Simulation summary

Calculations on MoCr7 (I4/mmm) (+1% biaxial strain in the (001) plane) with DFT-LDA yield a theoretical band gap Eg of 0.00 eV. With DFT-LDA, we obtain for GaAlSeS (P3m1) (-1% biaxial strain in the (0001) plane) a theoretical band gap Eg of 1.11 eV.